First-principles data

Within r2SCAN, Mo3Os2C (space group P4132) is found to have an enthalpy of formation of -0.01 eV/atom.

Within PBEsol, TaYGe (space group P4/nmm) is found to have an enthalpy of formation of -0.66 eV/atom.

Within r2SCAN, Bi<sub>2</sub>Mg<sub>2</sub>La (space group P-3m1) is found to have an enthalpy of formation of -0.65 eV/atom.

6H-perovskite Ru<sub>2</sub>Ba<sub>3</sub>NaO<sub>9</sub> was studied in r2SCAN, where its enthalpy of formation equals -2.12 eV/atom.

AuCaP (space group P6<sub>3</sub>/mmc) was studied in r2SCAN, where its enthalpy of formation equals -1.01 eV/atom.

W<sub>4</sub>Ca<sub>7</sub>O<sub>19</sub> (space group C2/m) was studied in HSE06, where its enthalpy of formation equals -2.68 eV/atom.

Sc<sub>2</sub>TeO<sub>6</sub> (scandium tellurate) (space group P2<sub>1</sub>2<sub>1</sub>2<sub>1</sub>) was studied in r2SCAN, where its enthalpy of formation equals -2.69 eV/atom.

Experiment gives Bi3AgS5 (C2/m) a formation enthalpy of -323.4 kJ/mol (298 K, EMF). Within r2SCAN+rVV10, Bi<sub>3</sub>AgS<sub>5</sub> (space group C2/m) is found to have an enthalpy of formation of -0.40 eV/atom.